free-standing (001) slab of antipolar orthorhombic (Pbca) Hf0.5Zr0.5O2 with 6 cation layers, indexed on a 10.0 × 5.2 × 5.1 Å cell, Hf and Zr in alternate planes, with 5 H2O taken up on each face per 53 Å² cell by r2SCAN+rVV10 (remark: not checked against measurements) => cation sublattice layer spacing L1–L2 (L1 at the surface, both faces averaged) 2.548 Å, cation sublattice layer spacing L2–L3 (L1 at the surface, both faces averaged) 2.529 Å, cation sublattice layer spacing L3–L4 (L1 at the surface, both faces averaged) 2.532 Å
slab model of the tetragonal HfO2 (110) surface (P42/nmc, free-standing, 6 cation layers), indexed on a 3.6 × 3.6 × 5.2 Å cell, at +1.5% biaxial strain, bare, held to its symmetry by r2SCAN+rVV10 (remark: not checked against measurements; keeps its phase only while its symmetry is held) => cation sublattice layer spacing L1–L2 (L1 at the surface, both faces averaged) 2.561 Å, cation sublattice layer spacing L2–L3 (L1 at the surface, both faces averaged) 2.533 Å, cation sublattice layer spacing L3–L4 (L1 at the surface, both faces averaged) 2.521 Å
substrate-free ZrO2 film with a thickness of 8 cation layers, cut parallel to the (110) plane of the polar Pca21 crystal, polar axis c, with 1 × (O replaced by 2 F) on each face per 37 Å² cell by r2SCAN+rVV10 (remark: not checked against measurements) => cation sublattice layer spacing L1–L2 (L1 at the surface, both faces averaged) 1.497 Å, cation sublattice layer spacing L2–L3 (L1 at the surface, both faces averaged) 2.112 Å, cation sublattice layer spacing L3–L4 (L1 at the surface, both faces averaged) 1.583 Å, cation sublattice layer spacing L4–L5 (L1 at the surface, both faces averaged) 2.067 Å